Simulation summary

crystal  space group  case  theory  remark  γ$_{surf}$ [J/m2]
Zr5NO2  C2/c  (110) surface, 9.8 Å film  DFT-HSE06  doubtful: it includes the strain energy of another functional's geometry  1.7
Ca2Rh  Fm-3m  (111) surface, 11.8 Å film  DFT-r2SCAN  -  0.6
beta-LiSn (001)  I4$_{1}$/amd, tetragonal  4.3 Å film  DFT-HSE06  doubtful: it includes the strain energy of another functional's geometry  0.5
GaInTe$_{3}$ (010)  P2$_{1}$/c, monoclinic  8.1 Å film  DFT-HSE06  -  0.1